First-principles data

formula, symmetry, method, magnetization M [μB per atom]
BaSrLuTaO6, I-4, r²SCAN, 0.00
BeCo2O4, Pnma, r²SCAN+U, 0.00
K2BaS2, P-3m1, r²SCAN, 0.00
MnCoSi4, P4/mmm, r²SCAN, 0.03
matlockite-type BaIF, P4/nmm, HSE06+D3, 0.00
ordered Rb0.25Li0.75F, I-42m, r²SCANh, 0.00
RbK2Mo3As3, P21/m, r²SCAN, 0.00
Rb2MnCl4, I4/mmm, r²SCAN, 0.00